Calculated properties

Crystal & Symmetry & Functional & Average volume per atom [Å³ per atom] \\
\hline
HfNbWC$_{3}$ & P3m1, trigonal & PET-MAD-S 1.6 (machine-learned potential) & 11.3 \\
ordered PbS$_{0.8}$Te$_{0.2}$ & Immm, orthorhombic & PET-OMAD-S (machine-learned potential) & 27.3 \\
Pd$_{8}$Zn$_{2}$As & Immm, orthorhombic & GGA-PBEsol & 14.8 \\
V$_{7}$Si & I4/mmm, tetragonal & MACE-MPA-0 (machine-learned potential) & 13.1 \\
Nb$_{4}$NiPt & P2/m, monoclinic & optPBE-vdW & 16.5 \\
ScHf$_{4}$Rh$_{5}$ & P4/mmm, tetragonal & PET-OMat-S (machine-learned potential) & 17.4 \\
BaCdSe$_{2}$O$_{8}$ & P$\bar{1}$, triclinic & MACE-MPA-0 (machine-learned potential) & 15.5 \\
MgPt4Ni2Pd2 & Imm2 & GGA-PBEsol & 14.0 \\
LuNiAl$_{2}$ & Cmcm, orthorhombic & MACE-MPA-0 (machine-learned potential) & 16.9 \\
Lu$_{5}$ScSe$_{4}$S$_{4}$ & P1, triclinic & GGA-PBEsol & 22.3 \\
Y3AgZn2 & P4/mmm & OFR2 & 22.4 \\
Ag3AuGa3 & Amm2 & r²SCAN & 17.2 \\
Sc$_{3}$Au$_{2}$Al$_{4}$ & C2/m, monoclinic & MACE-MPA-0 (machine-learned potential) & 18.4 \\
HfNiGa & P-62m & PET-MAD-S 1.6 (machine-learned potential) & 15.2 \\
ordered Mg$_{0.25}$Cd$_{0.75}$Se$_{0.25}$Te$_{0.75}$ & Pm, monoclinic & HSE06 & 33.2 \\
ordered Li$_{2}$S$_{0.5}$Se$_{0.5}$ & P4/mmm, tetragonal & PET-OMat-S+D3(BJ) (machine-learned potential) & 15.5 \\